Calculated properties

r²SCAN+rVV10//rev-vdW-DF2 run on Mo(CH3NCH2)/MoSi2(110) (tetragonal phase, Mo/Si-terminated) (remark: the same calculation in rev-vdW-DF2 missed its lab check) finished: formation energy (against Mo(s), CH4(g), NH3(g) and H2(g)) = 3.22 eV